a collision-limit estimate on PBE0-D3(BJ) run on gas-phase reaction NHI2 → NI2 + H (remark: not checked against measurements) finished: log10 k∞ (s⁻¹), upper bound, 200 °C = -21.3, log10 k∞ (s⁻¹), upper bound, 300 °C = -14.7, log10 k∞ (s⁻¹), upper bound, 400 °C = -10.0